Computed values

| Formula | System | Method | Remark | Gain ΔN$_s$ in sphere-integrated s-state occupation, referenced to the same atom in the defect-free system |
|---|---|---|---|---|
| amorphous InGaZnO$_4$ generated with a cooling rate of 270 K/ps | In atom (with a share of the trapped electrons; neighbours O at 2.13 and 2.27 Å; H at 2.34 Å; nearest metal Zn at 2.58 Å; 2.34 Å from the defect) at an O vacancy holding one H (charge -1; as H on metal; the missing O was bonded to 2 In and 2 Zn; nearest metals Zn at 1.7 Å, Zn at 1.9 Å, In at 2.7 Å, In at 2.7 Å and Ga at 3.2 Å) | r2SCAN | a learned potential made the glass; metals trap two of the electrons, and in HSE06 such forms are almost never as stable as charge +1; includes a lasting rearrangement of the glass | 0.35 |